Simulation summary

| Formula | System | Functional | Remark | Chlorine vibrational wavenumber in the fixed host (lowest of three modes) [1/cm] | Cl vibrational frequency (host atoms fixed, middle of three modes) [1/cm] | ν_max of the three Cl modes (host fixed) [1/cm] |
|---|---|---|---|---|---|---|
| added chlorine atom in amorphous WSi2 | in one cell, at the most stable site, with nearby atoms W 2.36, W 2.40, Si 2.82 Å away | r2SCAN | a most stable site has a host atom moved to another place, and a lower one may have been missed; a learned potential made the glass | 165 | 309 | 348 |